Simulation summary

Task: estimate the r²SCAN+U result for Na2Cu5Si4O14 (P-1).
Answer: computed E_gap 2.4 eV

Task: estimate the hybrid DFT (HSE06) result for CoCrWO6 (P42nm, No. 102).
Answer: computed E_gap 2.2 eV

Task: estimate the DFT (r2SCAN) result for LaCuMgS3 (P21/m).
Answer: computed E_gap 1.1 eV

Q: What does hybrid DFT (HSE06) give for KC3O4N5 (P21/c, No. 14)?
A: The computed E_gap is 2.5 eV.